Computed values

| Crystal | System | Method | Remark | Bader charge of Hf (ground state) [e] | Bader charge of Hf (with the core hole, counting its charge) [e] |
|---|---|---|---|---|---|
| bare ($\bar{1}$11) surface of monoclinic HfO$_{2}$ | surface Hf atom (bonded to 6 O, and to O of the adsorbate; 1.3 Å below the adsorbate-free surface's top heavy atom) beside the adsorbed product of the step MoO2Cl2 → MoO2Cl* + Cl*, coverage = 0.76/nm2 | r2SCAN on r2SCAN+rVV10 geometries | the product may have lower forms | 2.65 | 2.79 |